Simulation summary

formula  symmetry  case  functional  remark  result
La4Cu2O  I4/mmm  neutral O vacancy, 35-atom cell  r2SCAN meta-GGA  -  DOS within ~0.4 eV of EF 0.853 states/eV per atom
Zr2WMo3  R-3m  neutral W on the Mo site (WMo), 24-site supercell  r2SCAN meta-GGA  -  mean outward relaxation of the nearest neighbours around the defect 0.004 Å; greatest distance moved by any host atom 0.007 Å
BaPdAg2Ga4(10-10) surface  R-3m  5.1 Å thick film  DFT (PBEsol)  doubtful  DOS within ~0.2 eV of EF 0.448 states/eV per atom
SrHOI  P6_3mc  neutral H vacancy defect (VH), 32-site supercell  HSE06 hybrid DFT  -  theoretical largest eigenvalue gap in the neighborhood of the Fermi level 2.700 eV; theoretical highest occupied to lowest unoccupied eigenvalue gap 1.753 eV; cell spin magnetic moment 1 μ_B; largest local magnetic moment (spin contribution) 0.905 μ_B
Ga4N3P  I-42m  neutral N vacancy defect (VN) (site 2 of 2), 32-site supercell, all Δμ = 0 relative to the elemental phases  WC  doubtful: it includes the strain energy of another functional's geometry  formation energy E_f 2.5 eV
Sn2GeSi  Cm  neutral Ge vacancy defect (VGe) (next to 4 Sn), 24-site supercell, all Δμ = 0 relative to the elemental phases  optB88-vdW  doubtful: it includes the strain energy of another functional's geometry  formation energy E_f 1.0 eV
Ba2SrIn2As4  C2/m  -  HSE06 hybrid DFT  -  theoretical min. direct gap 0.621 eV; hole conductivity effective mass (directional harmonic mean) 0.503 m_e
LaAgSeSO8  P3m1  -  SCAN  doubtful: it includes the strain energy of another functional's geometry  energy of mixing ΔE_mix (reference states: LaAgS2O8 and LaAgSe2O8, both in space group P-3m1) 7.202 meV per atom
FeIr5In4  P4/mmm  -  DFT (PBEsol)  -  polycrystalline shear wave velocity 2.123 km s⁻¹; Debye temperature from elastic wave velocities 282.7 K
BaAg2SnSeS2Te  P1  -  r²SCAN0  -  theoretical bandgap 2.2 eV
RuOsTe4  P2/m  neutral Ru vacancy defect (VRu), 24-site supercell, all Δμ = 0 relative to the elemental phases  SevenNet-0 (machine-learned potential)  -  formation energy E_f 0.8 eV
Pt4Ag(10-11) surface  R-3m  7.2 Å thick film  PET-MAD-S 1.6 (machine-learned potential)  -  γ_surf 1.8 J m-2
B4AlP3As2  Imm2  -  r2SCAN meta-GGA  -  unit-cell parameter a 3.383 Å; b 17.09 Å; c 4.869 Å; crystallographic density Dx 3.691 g cm⁻³; average nearest-neighbor distance 2.024 Å; average distance between P and its 2 nearest neighbours 1.988 Å
Ti3Nb2Al2C3  R3m  neutral C vacancy defect (VC) (site 2 of 3), 40-site supercell  r2SCAN meta-GGA  -  mean outward relaxation of the nearest neighbours around the defect 0.048 Å; greatest distance moved by any host atom 0.073 Å
SnZnS2  P63mc  O substituting for S (4-fold site), 25% O  r²SCAN+rVV10  -  unit-cell parameter a 3.763 Å; c 13.82 Å; average distance from the dopant site to its 4 nearest neighbors 2.237 Å; relative change in volume per atom -8.998 %
FrTlCl3(110) surface  Fm-3m  15.6 Å thick film  HISS  -  theoretical min. direct gap 2.703 eV
V4Ni2P3  -  (010) surface slab, ~10 Å slab cut parallel to {10-10} of the hexagonal parent structure, with W occupying the outermost V sites  DFT (PBEsol)  -  E_vac − EF 4.4 eV
Sc8Ir4ZnIn  C2/m  -  DFT (PBEsol)  -  atomic volume 19 A^3/atom
hexagonal Ta2N  P-31m  Sr substituting for Ta (SrTa), site fraction 1/18  r²SCAN+rVV10  -  DOS within ~0.4 eV of EF 0.307 states/eV per atom
Cd2HfTiO6  R3  -  HLE17  doubtful  effective mass of electrons 4.77 m_e
Rh2In5(110) surface  C2/m  11.1 Å thick film  HSE06 hybrid DFT  -  DOS within ~0.2 eV of EF 0.359 states/eV per atom
Ga6P5Sb  Cm  Cd substituting for Ga (CdGa) (site 1 of 4), site fraction 1/18  TM  -  theoretical largest eigenvalue gap in the neighborhood of the Fermi level 0.549 eV; theoretical highest occupied to lowest unoccupied eigenvalue gap 0.000 eV
La2Au2Ga  P4/mbm  -  TASK  -  DOS within ~0.2 eV of EF 0.632 states/eV per atom
Ti2Ni2GeSi(010) surface  Pmc2_1  14.0 Å thick film  r²SCAN+rVV10  -  theoretical bandgap 0.0 eV
BaTaRuAs2  I-4m2  Sb substituting for As (SbAs), site fraction 1/10  MS0  -  DOS within ~0.4 eV of EF 0.484 states/eV per atom
Na2HfI6  R-3  sheet, 1 layer  r²SCAN+D3(BJ)  -  ionization potential (IP) 6.8 eV
TaW  P-1  -  HSEsol  -  DOS within ~0.4 eV of EF 0.604 states/eV per atom
Sc2AsSe  P4/mmm  neutral As on the Se site (AsSe), 32-site supercell  r²SCAN+SOC  -  DOS within ~0.4 eV of EF 0.358 states/eV per atom
Rb2LiCoCl6  P-3m1  (11-20) surface, 6.8 Å film  DFT (PBEsol)  -  γ_surf 0.2 J m-2
AgGeSiP3  Cm  Fe substituting for Ge (FeGe), doped with 25% iron  WC  -  DOS within ~0.4 eV of EF 0.249 states/eV per atom; spin polarisation near the Fermi level 2.97 %
Pt5NiAl9  P3m1  neutral Al vacancy (site 1 of 9), 45-atom cell, from the pure elements  vdW-DF-C09  doubtful: it includes the strain energy of another functional's geometry  formation energy E_f 2.5 eV
Si4CGe3  Pmm2  neutral Si on the Ge site (SiGe) (site 2 of 2), 32-site supercell, all Δμ = 0 relative to the elemental phases  DFT-LDA  doubtful: it includes the strain energy of another functional's geometry  formation energy E_f 0.0 eV